Simulation summary

r2SCAN+rVV10 run on Sn2MoSe2Te4 (space group P3m1) finished: ΔEf = -0.08 eV atom⁻¹
DD-RSH-CAM run on Tl4HClBr2 (space group P2/m) finished: calculated bandgap energy = 2.11 eV
PET-MAD-S 1.6 (machine-learned potential) run on MgLa2TaO6 (space group R-3), -2% biaxial strain in the (11-20) plane finished: mean atomic volume = 12.3 Å3/atom
r2SCAN run on Cd5ZnS2Te4 (space group Cm), biaxially strained by +3% in the (001) plane finished: electron band mass = 0.10 m_0
r2SCAN+D3(BJ) run on C26H12Cl4GaTe14 (space group P21/m) finished: density = 3.541 g/cm^3, mean nearest-neighbour (NN) spacing = 1.499 Å, lattice parameter a = 7.700 Å, unit cell dimension b = 35.83 Å, lattice parameter c = 8.517 Å, β (conventional cell) = 112.1 deg
PBEsol run on Zn2MoO4 (space group C2/c) finished: mean atomic volume = 13.1 Å3/atom
r2SCAN run on InAl4P4As (space group R3m) finished: calculated bandgap energy = 1.55 eV
PET-OMAD-S (machine-learned potential) run on In3GaP3Sb (space group Cm), -3% strain applied along the [010] axis finished: mean atomic volume = 25.6 Å3/atom
r2SCAN run on MgHfZn (space group P4/nmm) finished: mean atomic volume = 19.2 Å3/atom
HSE06+D3 run on C6H6N2O2 (space group Pna21), under an applied pressure of 4 GPa finished: calculated Eg (direct) = 3.833 eV
OFR2 run on MgSn2P2 (space group R-3m) finished: mean atomic volume = 21.8 Å3/atom
SCAN run on AgCd2InS4 (space group Cm) finished: mean atomic volume = 24.8 Å3/atom
N12 run on Sc3Ti5N8 (space group R-3m), uniaxial ε_[1-100] = +2%, ε⊥ = 0 finished: N(E) within ~0.4 eV of EF = 0.393 states/eV per atom
PBEsol run on TiIrNi2Ge2 (space group P4mm) finished: min. optical phonon freq. at Γ (imag. as negative) = 65.08 cm⁻¹
PBEsol run on Na2CaHfTe4 (space group P2/m), -1% biaxial strain in the (010) plane finished: total energy per atom referenced to zero strain = 1.192 meV atom⁻¹, avg. in-plane stress (+ = tension) = -0.656 GPa
PBEsol run on V3MnAl2C2 (space group P3m1) finished: density = 5.134 g/cm^3, mean nearest-neighbour (NN) spacing = 2.153 Å, lattice parameter a = 2.882 Å, lattice parameter c = 12.85 Å, average Mn-site bond length (3 nearest neighbors) = 1.916 Å
SevenNet-0 (machine-learned potential) run on CaIn2SnO6 (space group R-3) finished: min. optical phonon freq. at Γ (imag. as negative) = 109.7 cm⁻¹
rev-vdW-DF2 run on TeI4 (space group I41/amd), biaxially strained by +2.4% in the (001) plane finished: orientationally averaged effective hole mass (harmonic average) = 1.458 m_0, total energy per atom referenced to zero strain = 2.739 meV atom⁻¹, avg. in-plane stress (+ = tension) = 0.429 GPa
PBEsol run on Pt2Cu4Al (space group C2/m) finished: N(E) within ~0.2 eV of EF = 0.346 states/eV per atom
PBEsol run on Zn4S2SeTe (space group Aem2) (remark: doubtful: it relaxed to a cell whose proportions differ from the given one's by over 8%) finished: mean atomic volume = 22.0 Å3/atom
AM05 run on Cd2FeHgTe4 (space group Pmm2) finished: largest single-site spin moment (m_max) = 3.200 μB
PBEsol run on Ca3ScNSb2 (space group Immm) finished: mean atomic volume = 23.6 Å3/atom
HSE06 run on KRhGeS4 (space group Imma) finished: absorption edge at α = 10 μm⁻¹ = 2.148 eV, R(589 nm) = 32.58 %, real refractive index (589 nm) = 3.604, optical constant k at λ = 589 nm = 0.430, real refractive index (193 nm) = 1.802, optical constant k at λ = 193 nm = 1.618
PBEsol run on FeB (space group Cmcm) finished: orbital magnetic moment μL of the most magnetic species = 0.029 μB